DFT results

rhombohedral MgAlAsTe in R3m, rhombohedral by HSE06 hybrid DFT => computed minimum direct band gap 1.77 eV, computed E_gap with SO coupling 1.50 eV
MoAs2O7 in P21/c by r²SCAN+D4 => computed minimum direct band gap 3.16 eV
Rb3ScV2O8 in P-3m1 by HSE06 hybrid DFT => computed minimum direct band gap 4.83 eV
trigonal Li2ThN2 in P-3m1, trigonal by HSE06 hybrid DFT => computed minimum direct band gap 3.46 eV, computed E_gap with SO coupling 3.19 eV
monoclinic Ag2ZnGeTeS3 in Cm, monoclinic by HSE06 hybrid DFT => computed minimum direct band gap 1.12 eV
double perovskite Ca2ZnTeO6 by HSE06 hybrid DFT => computed minimum direct band gap 4.28 eV
rhombohedral MgSb2Te4 in R-3m, rhombohedral by HSE06 hybrid DFT => computed minimum direct band gap 0.77 eV, computed E_gap with SO coupling 0.47 eV
monoclinic CaGa2Si2O8 in C2/c, monoclinic by HSE06 hybrid DFT => computed minimum direct band gap 5.84 eV
monoclinic Tl2Cu2Zr3S8 in C2/m, monoclinic by HSE06 hybrid DFT => computed minimum direct band gap 1.73 eV, computed E_gap with SO coupling 1.64 eV
tetragonal Sr3TiO5 in I4/mcm, tetragonal by HSE06 hybrid DFT => computed minimum direct band gap 4.61 eV
MgC2 in P42/mnm by HSE06 hybrid DFT => computed minimum direct band gap 3.94 eV
orthorhombic SrCaSn in Pnma, orthorhombic by HSE06 hybrid DFT => computed minimum direct band gap 0.61 eV
orthorhombic Lu3SbO7 in Cmcm, orthorhombic by HSE06 hybrid DFT => computed minimum direct band gap 4.93 eV, computed E_gap with SO coupling 4.62 eV
orthorhombic KClO4 in Pnma, orthorhombic by HSE06 hybrid DFT => computed minimum direct band gap 8.18 eV [measured: band gap = 6.0 eV (approximate value)]
orthorhombic RbErZnSe3 in Cmcm, orthorhombic by r²SCAN+rVV10 (remark: 4f levels left out) => computed minimum direct band gap 2.58 eV
half-Heusler ScNiBi in F-43m, cubic by HSE06 hybrid DFT => computed minimum direct band gap 1.33 eV